Simulation summary

ωB97X-D3(BJ) run on gaseous AlMe2(CH2SiMe3)⁺, doublet, cation of: dimethyl(trimethylsilylmethyl)aluminium finished: length of the shortest bond between central Al and ligand C = 1.928 Å, center-to-ligand d_max(Al–C) = 2.194 Å, smallest carbon–aluminum–carbon angle = 105 °, ∠(C–Al–C)_max = 139 °
HISS run on O_i in a-In-Ga-O (In:Ga = 2:1), site of a peroxide dumbbell at defect charge 0, one O lying 1.88 Å from Ga and 2.39 Å from In, its partner 1.90 Å from Ga and 2.23 Å from In, Fermi level at EC, half of one O₂ molecule as reference (remark: a learned potential made the glass; not checked against measurements, and a related check on crystals missed; one site in one model) finished: defect formation energy, q = 0 = 0.79 eV, defect formation energy, q = -2 = -1.69 eV
r²SCAN on r²SCAN+rVV10 geometries run on α-cristobalite SiO₂(101) with 4.9 Q³ silanols/nm², surface O atom (bonded to Si, and to Mo of the adsorbate; 0.1 Å above the adsorbate-free surface's top heavy atom) beside the adsorbed product of the step O-MoOCl3* + H2O → O-MoCl3(OH)2* (earlier: MoOCl4 binds at O-H and loses Cl as HCl), adsorbed at an areal density of 0.61/nm² (remark: the product may have lower forms) finished: initial-state Bader charge of O (no core hole) = -1.24 e, Bader charge of O with the core hole (hole charge included) = -0.80 e
ωB97M-V//ωB97X-D3(BJ) run on the gas-phase dissociation SnCl2(NMe2)⁺ → SnCl(NMe2)⁺ + Cl (remark: not checked against measurements; a structure keeps a stray imaginary mode) finished: dissociation energy at 0 K = 2.08 eV
r²SCAN+rVV10 run on 180° (110) domain wall of tetragonal PbTiO₃, held at its room-temperature lattice finished: Pb mean bond length (domain interior) = 2.653 Å, Ti mean bond length (domain interior) = 2.010 Å, lav(Pb), domain wall = 2.832 Å, lav(Ti), domain wall = 2.005 Å, mean Pb bond length at the transition state for domain-wall motion = 2.809 Å, mean Ti bond length at the transition state for domain-wall motion = 2.003 Å
optB88-vdW//rev-vdW-DF2 run on adsorbed H atom on CN-precovered Mo(110), CN precoverage 4.6 × 10¹⁴ cm⁻², slab cell with a surface area of 1.75 nm² (remark: the same calculation in rev-vdW-DF2 missed its lab check on clean surfaces; the clean surface's cell may differ in width) finished: adsorption energy difference from the bare surface (positive if weaker) = 0.20 eV
ωB97M-V//r²SCAN+rVV10 run on a-Si₃N₄ surface bearing 4.3 NH₂ groups and 4.3 NH groups per nm², reaction N-H* + Si3H8 → N-SiH(SiH3)2* + H2, in-plane cell area 1.16 nm² (remark: not checked against measurements; its edge-sharing tetrahedra may be unusually reactive; one patch of a glass that a learned potential made; the slab has a lower form) finished: ΔEr for forming the adsorbed products from the non-interacting reactants = -0.84 eV, ΔEr for non-interacting reactants going to non-interacting products = -0.73 eV, energy of desorption of the volatile product = 0.11 eV
ωB97M-V//ωB97X-D3(BJ) run on Fe(CO)₄(OH₂)(g) dissociating to Fe(CO)₄(g) and H₂O(g) (remark: not checked against measurements; the double hybrid and the other functionals disagree; a ground state's spin is unsure) finished: bond dissociation energy at 0 K = 0.34 eV
GGA-PBEsol run on titanium trialuminide in I4/mmm, no. 139, disorder due to antisite defects, D0₂₂ structure, long-range order parameter S = 0.00, with 1 for perfect order and 0 for a random alloy (remark: a cell changed shape, which a film might not allow) finished: N(EF) = 0.65 states/(eV atom), E − E_perfect per atom = 0.212 eV per atom
r²SCAN + Landauer transport run on S-doped Σ3 (112)[11̄0] symmetric tilt grain boundary of fcc Ir, on Ir sites, solute coverage 5.52 atoms/nm² (remark: this method missed its lab check on pure metals' clean boundaries; may not be converged) finished: solute-induced increase in specific grain boundary resistance = 0.233 fΩ m², RA = 0.808 fΩ m², average reflection probability R = 61.8 %, ballistic Landauer conductance per unit area = 0.7646 ×10¹⁵ S/m²
PBE0-D3(BJ)//ωB97X-D3(BJ) run on gas-phase ion-pair formation e⁻ + InMe2(NH3) → InMe(NH3)⁺ + CH3⁻ + e⁻ (remark: not checked against measurements) finished: thermodynamic threshold energy at 0 K = 7.81 eV
RPBE on r²SCAN+rVV10 geometries run on single Mo atom on freestanding monolayer 1H-WS₂ with one W and three adjacent S atoms removed from the upper face (remark: the same calculation in r2SCAN+rVV10 missed its lab check; the top is a crossing of two electronic states) finished: ETS (through-sheet penetration, free atom = 0) = -6.12 eV, energy relative to an adatom on the pristine sheet at the transition state for passing through = -5.81 eV